| Formula | Space group | System | Theory | Result |
|---|---|---|---|---|
| CaCd2S3 | C2/m | on the lattice of CaMg2S3 | PET-OMat-S (machine-learned potential) | bulk modulus K 99 GPa |
| Y5CuIn4 | P4/mmm, no. 123 | - | PET-OMat-S (machine-learned potential) | second-order elastic constant C44 41.38 GPa; Poisson's ratio (Voigt–Reuss–Hill average) 0.284; vL (polycrystal) 3.924 km s⁻¹; polycrystalline shear wave velocity 2.155 km s⁻¹; Debye temperature from elastic constants 242.9 K |
| Sr2CuN2O8 | C2/m, no. 12 | - | PBEsol+DMFT | highest long-lived on-site d-electron moment in the paramagnetic (PM) phase 0.834 μ_B; largest unscreened (instantaneous) d-shell local moment 0.930 μ_B |
| Pb4SSe2Te | I-42m, no. 121 | - | HSE12s | volume 40.7 A^3/atom |
| Zr2Mo2CN3 | Imm2, no. 44 | +0.5% uniaxial deformation along [010] | PBEsol+DMFT | highest long-lived on-site d-electron moment in the paramagnetic (PM) phase 0.199 μ_B; largest unscreened (instantaneous) d-shell local moment 1.719 μ_B; quasi-particle mass in units of the bare band mass 1.177 |
| NaAu3MnTe4 | P-43m, no. 215 | - | SevenNet-0 (machine-learned potential) | ΔHf -0.26 eV per atom |
| 1T-TiSe2 | P-3m1 | - | LDA | electronic density of states near the Fermi level (within about 0.2 eV) 0.346 states/eV per atom; mean Fermi velocity ⟨vF⟩ 3.568 10⁵ m/s |
| Pd2Pt7AuAg | Cm, no. 8 | - | r2SCAN-L | electronic density of states near the Fermi level (within about 0.4 eV) 1.288 states/eV per atom |